With ωB97M-V//ωB97X-D3(BJ), we obtain for gaseous In(O2CH)2 (name: bis(formato)indium) an In 5s character of the orbital vacated on vertical ionization of 43 %, an In 5p character of the orbital vacated on vertical ionization of 24 %, an O 2p character of the orbital vacated on vertical ionization of 23 %, a fraction of the orbital vacated by vertical ionization not spanned by the occupied free-atom shells of 6 % and an rms radius of the hole orbital for vertical ionization of 1.9 Å.
With spin-polarized r²SCAN+rVV10 on geometries relaxed without spin, we obtain for the Pt(001)/P4mm-KNbO3(001)/Pt(001) junction in short circuit (17 cation planes thick, ending in KO, fcc Pt strained to fit the film, abrupt single-domain model) (remark: the same calculation in r2SCAN+rVV10 missed its lab check; includes any change in the interface's bonding) an electron barrier change ΔΦ_n upon polarization switching (away from the electrode minus toward it) of 0.87 eV.
With LDA + Kubo-Greenwood on PBEsol geometries, we obtain for randomly placed interstitial O atoms in IrSi (Pnma) (3.0 per 100 lattice sites, atoms at rest, averaged over directions) (remark: not checked against measurements; part may come from the host's own distortion) a residual resistivity ρ_0 of 199 uOhm cm and a ρ_res/c (c = defect concentration) of 66 μΩ cm per % of sites.
Calculations on one He atom in amorphous phase of Ta2O5 (at one cell's lowest site, centred 2.79 Å from the nearest atom of the undisturbed glass, closest contact He to O 2.80 Å, at rest) with r²SCAN+rVV10 (remark: a learned potential made the glass) yield a guest harm. vib. freq. (highest, glass fixed) of 190 cm⁻¹, a harmonic vibrational frequency of the guest's 2nd highest mode with the glass atoms frozen of 120 cm⁻¹ and a 3rd highest guest harmonic frequency in the frozen-host approximation of 70 cm⁻¹.
With transition-state theory on r²SCAN+rVV10, we obtain for the reaction Hf(NMe2)4 → Hf(NMe2)3* + NMe2* (Hf(NMe2)4 = tetrakis(dimethylamido)hafnium) at a full inhibitor layer of (diethylamino)trimethylsilane (bound by SiMe3(NEt2) → SiC7H18N* + ½ H2; 2.0 per nm²) on bare W(110) (1.48 nm² cell, gas at 10 Pa) (remark: not checked against measurements; an unconfirmed saddle; other bonds change too; the inhibitors move aside, over an unknown barrier; with estimated vibrations) a log10 of the first-order pre-exponential factor for reaction of the adsorbed species in s⁻¹ at 250 °C of 8.2 and a log10 of the forward rate constant from the adsorbed state (s⁻¹) at 250 °C of -10.9.
Calculations on H interstitial in low-density amorphous InGaZnO4 (4.75 g/cm³) (168-atom sample no. 4) with r²SCAN + transition-state theory (remark: a learned potential made the glass; not checked against measurements) yield an isotope ratio of diffusion coefficients D_H/D_D at T = 100 °C of 3.6, an isotope ratio of diffusion coefficients D_H/D_D at T = 200 °C of 2.5, an isotope ratio of diffusion coefficients D_H/D_D at T = 300 °C of 2.1 and an isotope ratio of diffusion coefficients D_H/D_D at T = 400 °C of 1.9.
Calculations on the gas-phase reaction BCl2(OEt) → BHCl2 + MeCHO with transition-state theory on ωB97M-V//PBE0-D3(BJ) (remark: not checked against measurements) yield a common logarithm of the unimolecular rate coefficient in the high-pressure limit (s⁻¹), 200 °C of -13.1, a common logarithm of the unimolecular rate coefficient in the high-pressure limit (s⁻¹), 300 °C of -8.4 and a common logarithm of the unimolecular rate coefficient in the high-pressure limit (s⁻¹), 400 °C of -5.2.
With HSE06-D3(BJ)//r²SCAN+rVV10, we obtain for the reaction N-H* + Hf(NO3)4 → N-Hf(NO3)3* + HNO3 on β-Si3N4(0001) with 6.0 OH and 6.0 NH per nm² (1.50 nm² cell) (remark: r2SCAN+rVV10 missed its lab check on barriers; other bonds change too; the slab has a lower form) an E_TS − E(separated reactants) of 0.69 eV.
With CCSD(T)//ωB97X-D3(BJ), we obtain for ion-pair production in the gas phase (e + SiFBr → SiF⁺ + Br⁻ + e) (remark: not checked against measurements) a thermodynamic threshold (T = 0 K) of 7.97 eV.
With r2SCAN meta-GGA, we obtain for Cu3Au-type PtCu3 (remark: not checked against measurements) a ballistic conductance per unit area across the (001) plane of 0.802 ×10¹⁵ S/m², a ballistic conductance per unit area across the (110) plane of 0.872 ×10¹⁵ S/m², a ballistic conductance per unit area across the (111) plane of 0.878 ×10¹⁵ S/m² and a direction-averaged specific Sharvin conductance of 0.851 ×10¹⁵ S/m².
With transition-state theory on HSE06-D3(BJ)//r²SCAN+rVV10, we obtain for (dimethylamino)trimethylsilane adsorbed on a-HfO2 (F coverage: 6.7 nm⁻²) (1.19 nm² cell, gas at 10 Pa) (remark: not checked against measurements; one patch of a glass that a learned potential made; the slab has a lower form) a base-10 logarithm of the equilibrium fractional coverage of the intact adsorbate at 250 °C, without reactions of -0.5.
With a collision-limit estimate on r²SCAN-D4//PBE0-D3(BJ), we obtain for the gas-phase reaction [ZrPh4]2 → 2 ZrPh4 (remark: not checked against measurements; at the collision or kT/h limit) a log₁₀ of the upper-bound high-pressure-limit rate coefficient in s⁻¹ at 200 °C of 13.0 and a log₁₀ of the upper-bound high-pressure-limit rate coefficient in s⁻¹ at 300 °C of 13.1.